Computed values

| compound | theory | remark | result |
|---|---|---|---|
| Ge38S62 glass | r²SCAN with HSE06's shift | a learned potential made the glass | refractive index at 1550 nm 2.286 |
| Si0.62B0.38O1.102N0.472 glass | r²SCAN+rVV10 | a learned potential made the glass | mass density 2.310 g/cm³; E 90.9 GPa; average cation coordination number 3.59; bond length (mean) 1.583 Å; formation energy per atom -2.19 eV atom⁻¹ |
| 61.1SnO2–22.2Al2O3–16.7In2O3 glass (mol%) | r²SCAN+rVV10 | a learned potential made the glass | mass density 5.723 g/cm³; E 129 GPa; average cation coordination number 5.49; bond length (mean) 2.023 Å; formation energy per atom -2.18 eV atom⁻¹ |
| 52.9TiO2–24.3Nb2O5–22.8Al2O3 glass (mol%) | r²SCAN with HSE06's shift | a learned potential made the glass | calculated Tauc gap 4.21 eV; refractive index at 633 nm 2.098 |
| amorphous Fe63B27Ta5Y5 | r²SCAN | a learned potential made the glass | mass density 7.648 g/cm³; average atomic coordination 11.7; bond length (mean) 2.494 Å; formation energy per atom -0.0233 eV atom⁻¹ |
| 62.9SnO2–14.3Ga2O3–22.9ZnO glass (mol%) | r²SCAN with HSE06's shift | a learned potential made the glass | refractive index at 633 nm 2.038 |
| amorphous Ti29Y29Zr25Si17 oxide | r²SCAN with HSE06's shift | a learned potential made the glass | calculated Tauc gap 4.55 eV; refractive index at 633 nm 2.062 |
| Si0.85Sr0.15O0.705N0.763 glass | r²SCAN with HSE06's shift | a learned potential made the glass | calculated Tauc gap 5.03 eV; refractive index at 633 nm 1.785 |